Simulation summary

r2SCAN gives beta-silicon nitride (remark: doubtful: it includes the strain energy of another functional's geometry) an energy relative to the I-43d structure of -98.11 meV/atom. PET-MAD-S 1.6 (machine-learned potential) predicts that γ-Ge3N4 (Fd-3m) has an energy relative to the I-43d structure of 51.68 meV/atom.